Formula & Case & Theory & Remark & Standard Gibbs energy change at 25 °C [kJ/mol] \\
\hline
aqueous conversion of [Zr(C2H3O2)(OH)(H2O)6]²⁺ (dodecahedral, singlet, ligand bound by 1 carboxyl O) to [Zr(C2H3O2)(OH)(H2O)4]²⁺ (pentagonal bipyramidal, singlet, ligand bound by 2 carboxyl O) & balanced by liquid water; ligand, in any protonation state: acetate & LC-ωPBE-D3(BJ)/SMD//B3LYP-D4 with no outer waters & not checked against measurements & -28.8 \\